Calculated properties

Q: What does r2SCANh give for Mg₂ZnTe₃ (#9)?
A: The energy of formation is -0.9 eV/atom.

Q: What does r2SCANh give for Ge₁₁SiN₁₆ (#6)?
A: The energy of formation is -0.3 eV/atom.

Task: estimate the DFT-r2SCAN result for Ti3NbO8 (P2/m).
Answer: energy of formation -3.2 eV/atom

Task: estimate the r2SCAN+rVV10 result for Li₂BaMg₃ (#191).
Answer: energy of formation 0.0 eV/atom

Task: estimate the DFT-r2SCAN result for Ba2PbGeO5 (P21).
Answer: energy of formation -2.3 eV/atom

Q: What does DFT-r2SCAN give for Rb₈Li₈Mg₇MoO₁₆ (#1)?
A: The energy of formation is -2.0 eV/atom.

Task: estimate the HSEsol result for MgCdTeSe (#160).
Answer: energy of formation -0.9 eV/atom

Q: What does HSEsol give for Bi₃PdTa₁₂O₃₆ (#1)?
A: The energy of formation is -2.6 eV/atom.